Compound	Symmetry	System	Method	CBM effective mass [m0]
monoclinic C10H6O6	C2/c, monoclinic	pressurized to 3 GPa	DFT-LDA	2.47